Computed values

Formula & Case & Functional & Remark & Result \\
\hline
a-InGaZnO₄ (low density, 5.53 g/cc) & O atom (neighbours In at 2.09 Å (which has 5 O), In at 2.21 Å (6 O), In at 2.22 Å (6 O), In at 2.45 Å (6 O)), defect-free quenched configuration #2, spectral broadening 1 eV, measured ZnO peak used as the energy calibration standard & r2SCAN with a full core hole & not checked against measurements; a learned potential made the glass & peak absorption cross section at the oxygen K edge (1st peak out of 3) 0.99 Mb; O K-edge XAS peak cross-section (peak 2 of 3) 0.81 Mb; peak absorption cross section σ_peak at the oxygen K edge (3rd peak out of 3) 0.36 Mb \\
amorphous 1:1:2 indium-gallium-zinc oxide & O atom (neighbours Zn at 1.92 Å (which has 5 O), Zn at 1.98 Å (5 O), Zn at 2.01 Å (4 O), In at 2.19 Å (5 O)), defect-free quenched configuration #3, spectral broadening 1 eV, measured ZnO peak used as the energy calibration standard & r2SCAN with a full core hole & not checked against measurements; a learned potential made the glass & peak absorption cross section at the oxygen K edge (1st peak out of 4) 0.87 Mb; O K-edge XAS peak cross-section (peak 2 of 4) 0.87 Mb; peak absorption cross section σ_peak at the oxygen K edge (3rd peak out of 4) 0.83 Mb; cross section at the 4th of 4 maxima in the O K-edge XANES 0.65 Mb \\
amorphous 1:3:2 indium-gallium-zinc oxide & O atom (of a hydroxyl; neighbours Ga at 1.86 Å (which has 4 O), In at 2.13 Å (5 O); H at 0.973 Å; 0.97 Å from the defect) at interstitial H (charge +1; as a hydroxyl; nearest metals Ga at 2.3 Å, Zn at 2.7 Å, In at 2.7 Å, Ga at 2.9 Å and In at 2.9 Å), broadening width 1 eV, energies corrected to reproduce the experimental peak in ZnO & r2SCAN with half a core hole & not checked against measurements; a learned potential made the glass & peak absorption cross section at the oxygen K edge (1st peak out of 2) 1.60 Mb; O K-edge XAS peak cross-section (peak 2 of 2) 0.42 Mb \\
amorphous 2:1:1 indium-gallium-zinc oxide & O atom (neighbours Ga at 1.94 Å (which has 5 O), Zn at 2.00 Å (5 O), In at 2.10 Å (5 O)), defect-free quenched configuration #1, spectral broadening 1 eV, measured ZnO peak used as the energy calibration standard & r2SCAN with a full core hole & not checked against measurements; a learned potential made the glass & peak absorption cross section at the oxygen K edge (1st peak out of 3) 1.00 Mb; O K-edge XAS peak cross-section (peak 2 of 3) 0.75 Mb; peak absorption cross section σ_peak at the oxygen K edge (3rd peak out of 3) 0.34 Mb \\
amorphous 3:1:2 indium-gallium-zinc oxide & O atom (neighbours Zn at 1.92 Å (which has 4 O), Zn at 1.97 Å (4 O), Zn at 2.06 Å (5 O), In at 2.14 Å (5 O)), defect-free quenched configuration #3, spectral broadening 1 eV, measured ZnO peak used as the energy calibration standard & r2SCAN with a full core hole & not checked against measurements; a learned potential made the glass & peak absorption cross section at the oxygen K edge (1st peak out of 3) 0.99 Mb; O K-edge XAS peak cross-section (peak 2 of 3) 0.81 Mb; peak absorption cross section σ_peak at the oxygen K edge (3rd peak out of 3) 0.57 Mb \\